Computed values

## Hf-for-W substitution in amorphous W<sub>36</sub>Si<sub>14</sub>N<sub>50</sub>, mean value over the sites sampled
PBEsol on r²SCAN geometries results
remark: not checked against measurements; a learned potential made the glass; sites were chosen for an easy hop of the host's atom
hopping barrier to a neighbouring vacant W site: 1.34 eV